First-principles data

[DFT-r2SCAN] Al2Co3Fe (space group P4/mmm, #123): G = 124 GPa, modulus of elasticity = 306 GPa, Poisson's ratio ν = 0.23, theoretical density = 6.95 g/cm3, bulk modulus under hydrostatic loading = 189 GPa, universal anisotropy = 0.43
[r2SCAN + spin-orbit coupling] Ag2Br9CeK3 (space group P-3m1, #164): VB spin splitting = 0.00 meV, spin-splitting coefficient α_VB = 0.00 eV Å, conduction-band spin splitting Δ_c = 0.00 meV, k-linear conduction-band spin-splitting coefficient = 0.00 eV Å
[DFT-r2SCAN] Ca5MgNi4 (space group C2/m, #12): Ca 3d projected DOS at the Fermi level (states/eV per Ca atom) = 0.42, Ni 3d projected DOS at the Fermi level (states/eV per Ni atom) = 0.65
[r2SCAN shifted to the HSE06 gap] SrAc2H8 (space group Immm): refractive index at 589 nm for light polarized along a = 2.38, n_b(589 nm) = 2.34, real part of the refractive index for E ∥ c at 589 nm = 2.33